First-principles data

amorphous 2:2:1 indium-gallium-zinc oxide, In atom (neighbours O at 2.02, 2.07, 2.09, 2.23 and 2.37 Å; nearest metal Ga at 3.28 Å; 2.66 Å from the defect) at interstitial H (charge +1; as a hydroxyl; nearest metals Ga at 2.4 Å, In at 2.6 Å, In at 2.7 Å, In at 3.0 Å and Ga at 3.3 Å) / LAK ΔSCF on r2SCAN geometries (remark: not checked against measurements; a learned potential made the glass; includes a lasting rearrangement of the glass; without the cell's charged background, about 0.2 eV higher per unit of positive charge) / ΔBE(In 3d) relative to the In mean in the defect-free film: 0.38 eV
amorphous InGaZnO4, In atom (with a share of the trapped electrons; neighbours O at 2.10, 2.17 and 2.22 Å; nearest metal Ga at 2.57 Å; 5.11 Å from the defect) at an O vacancy holding one H (charge -1; as H on metal; the missing O was bonded to 1 In, 1 Ga and 2 Zn; nearest metals Zn at 1.9 Å, Zn at 2.1 Å, In at 2.7 Å, Ga at 2.7 Å and Zn at 3.1 Å) / r2SCAN ΔSCF (remark: not checked against measurements; a learned potential made the glass; metals trap two of the electrons, and in HSE06 such forms are almost never as stable as charge +1; without the cell's charged background, about 0.2 eV higher per unit of positive charge) / ΔBE(In 3d) relative to the In mean in the defect-free film: -0.51 eV